Calculations on fluorite-type Ga2Pt in Fm-3m, no. 225 with PBE yield a lowest optical phonon at the zone centre (negative if imaginary) of 153.8 cm⁻¹. With PBE, we obtain for Sn in P63/mmc a lowest optical phonon at the zone centre (negative if imaginary) of 26.80 cm⁻¹. Calculations on Pd3Fe in I4/mmm with MACE-MPA-0 (machine-learned potential) yield a lowest optical phonon at the zone centre (negative if imaginary) of 130.3 cm⁻¹. With PBEsol, we obtain for ordered Sc0.5In0.5N in R-3m, no. 166 a lowest optical phonon at the zone centre (negative if imaginary) of 102.9 cm⁻¹ and a mean electronic relative permittivity of 9.857. With PBE, we obtain for layered lithium niobite (+0.5% isotropic strain within the (0001) plane) a lowest optical phonon at the zone centre (negative if imaginary) of 64.23 cm⁻¹ and a mean electronic relative permittivity of 8.703. With PBEsol, we obtain for strontium hafnate (SrHfO3) in Imma, no. 74 (+1% [100] uniaxial strain) a lowest optical phonon at the zone centre (negative if imaginary) of 64.41 cm⁻¹, a mean electronic relative permittivity of 4.433 and a long-wavelength refractive index (mean over directions) of 2.105. Calculations on ordered Sn0.75Ge0.25O2 in Cmmm, no. 65 with SevenNet-0 (machine-learned potential) yield a lowest optical phonon at the zone centre (negative if imaginary) of 115.4 cm⁻¹. With PET-OMat-S (machine-learned potential), we obtain for TiWO5 in Pm a lowest optical phonon at the zone centre (negative if imaginary) of -360.2 cm⁻¹. With MACE-MPA-0 (machine-learned potential), we obtain for intermetallic Fe2PtNi in Cmmm, no. 65 a lowest optical phonon at the zone centre (negative if imaginary) of 99.64 cm⁻¹. Calculations on Au2NiSn in F-43m with MACE-MPA-0 (machine-learned potential) yield a lowest optical phonon at the zone centre (negative if imaginary) of 79.92 cm⁻¹. Calculations on intermetallic Pd2AuIn2 in P3m1, no. 156 with PET-OMat-S (machine-learned potential) yield a lowest optical phonon at the zone centre (negative if imaginary) of 61.86 cm⁻¹. Calculations on a sheet of thallium iodide (TlI) with r2SCAN+rVV10 yield a lowest optical phonon at the zone centre (negative if imaginary) of 19.65 cm⁻¹. Calculations on ordered PbSe0.5Te0.5 in R-3m, no. 166 (at 1 GPa) with GFN1-xTB (tight binding) yield a lowest optical phonon at the zone centre (negative if imaginary) of -31.26 cm⁻¹. With MACE-MPA-0 (machine-learned potential), we obtain for Ca3Zr2S4Te3 in I4mm a lowest optical phonon at the zone centre (negative if imaginary) of -79.30 cm⁻¹. With PBEsol, we obtain for D022 tantalum trialuminide (remark: doubtful: differences from other cells or methods may come from unequal k-meshes, smearings or other settings) a lowest optical phonon at the zone centre (negative if imaginary) of 162.7 cm⁻¹. Calculations on wurtzite indium phosphide in P6_3mc, no. 186 (at 0.5 GPa) with Vashishta (force field) yield a lowest optical phonon at the zone centre (negative if imaginary) of 76.63 cm⁻¹. With PBE, we obtain for TiWRuNi in P4mm a lowest optical phonon at the zone centre (negative if imaginary) of 141.7 cm⁻¹. Calculations on Zr3N in R-3c with PET-OMAD-S (machine-learned potential) yield a lowest optical phonon at the zone centre (negative if imaginary) of 110.9 cm⁻¹. With SevenNet-l3i5 (machine-learned potential), we obtain for ordered CdSe0.25Te0.75 in P3m1, no. 156 a lowest optical phonon at the zone centre (negative if imaginary) of 23.17 cm⁻¹. Calculations on SnSi5 in P3m1 (-1% biaxial strain in the (0001) plane) with PET-MAD-S 1.6 (machine-learned potential) yield a lowest optical phonon at the zone centre (negative if imaginary) of 68.52 cm⁻¹. With PBE+D3(BJ), we obtain for ordered AlSe0.5S0.5 in P-3m1, no. 164 a lowest optical phonon at the zone centre (negative if imaginary) of 23.80 cm⁻¹. Calculations on Mg2SnSiO6 in R3 with r²SCAN yield a lowest optical phonon at the zone centre (negative if imaginary) of 203.4 cm⁻¹. Calculations on Hg2SSe2TeZn2 in P3m1, no. 156 with r²SCAN yield a lowest optical phonon at the zone centre (negative if imaginary) of 20.06 cm⁻¹. With PET-MAD-S 1.6 (machine-learned potential), we obtain for NaCuS in P4/nmm a lowest optical phonon at the zone centre (negative if imaginary) of 93.26 cm⁻¹.